With PBEsol, we obtain for body-centered cubic elemental sodium (ε_biax = +1% in the (110) plane, all other strains zero) an electronic density of states near the Fermi level (within about 0.2 eV) of 0.463 states/eV per atom, a mean carrier speed at the Fermi energy of 10.65 10⁵ m/s, a direction-averaged Drude plasma frequency of 5.965 eV, a product of resistivity and electron mean free path, averaged over directions of 14.20 10⁻¹⁶ Ω m², a ΔE vs. the undeformed cell of 0.368 meV atom⁻¹ and a mean in-plane stress σ_∥ (positive = tensile) of 0.164 GPa. Measurements on unstrained Na (bcc, Im-3m) find a plasma energy of 5.71 eV (optical). With r2SCAN, we obtain for Heusler ScPd2Sn (Fm-3m) an electronic density of states near the Fermi level (within about 0.2 eV) of 0.452 states/eV per atom and a mean carrier speed at the Fermi energy of 5.299 10⁵ m/s. Calculations on WTaHf2N2 (P4mm, No. 99) with PBEsol yield an electronic density of states near the Fermi level (within about 0.2 eV) of 0.827 states/eV per atom, a Hill shear modulus of 64.93 GPa, a modulus of elasticity (Hill average) of 173.3 GPa, a single-crystal elastic constant C11 of 351.4 GPa, a single-crystal elastic constant C12 of 224.3 GPa and a single-crystal elastic constant C13 of 126.5 GPa. Calculations on NbHfC2 (R-3m, No. 166) with LDA yield an electronic density of states near the Fermi level (within about 0.2 eV) of 0.311 states/eV per atom and a mean carrier speed at the Fermi energy of 6.442 10⁵ m/s.